Compound  Case  Method  Remark  ¹⁷O quadrupolar coupling constant C_Q [MHz]
In-Zn-O in the amorphous phase (In:Zn at. ratio 1:2)  O atom (bonded to 2 In and 2 Zn at 1.95 to 2.20 Å), quenched structure 3, no defects  HSE06 on r2SCAN geometries  such values missed their lab check; a learned potential made the glass  1.89